Simulation summary

Calculations on C$_{8}$H$_{4}$F$_{4}$N$_{2}$O$_{4}$ (space group C2/c) with r2SCAN+rVV10 yield an average QTAIM charge of C of 0.38 e, an average QTAIM charge of H of 0.15 e, an average QTAIM charge of O of -0.48 e, an average QTAIM charge of N of 0.48 e and an average QTAIM charge of F of -0.67 e.

With r2SCAN+rVV10, we obtain for La$_{3}$OZn (space group Imma) an average QTAIM charge of La of 1.03 e, an average QTAIM charge of Zn of -1.61 e and an average QTAIM charge of O of -1.47 e.